First-principles data

According to PET-OMat-S (machine-learned potential), Fe$_9$Zn$_2$Cd (space group Cmmm, #65) has a shear modulus (VRH average) of 100.2 GPa, a Young's modulus (Voigt–Reuss–Hill average) of 251.3 GPa, a highest phonon frequency at q = 0 for the cell used in the calculation of 269.1 1/cm, a Hill-averaged Poisson ratio of 0.254, a longitudinal acoustic velocity (polycrystalline average) of 5.822 km s⁻¹ and a v$_t$ (polycrystal) of 3.341 km s⁻¹.
According to SCAN+rVV10, Mg$_4$TiSiO$_8$ (space group F$\bar{4}$3m, #216) has a calculated electronic band gap of 5.19 eV.
At the DFT (PBEsol) level, Pb2SrS3 (space group Immm) shows an enthalpy of formation of -1.11 eV/atom.
According to HSE06 hybrid DFT, RbAgSi$_2$ (space group P4/mmm, #123) has a calculated minimum vertical band gap of 1.315 eV.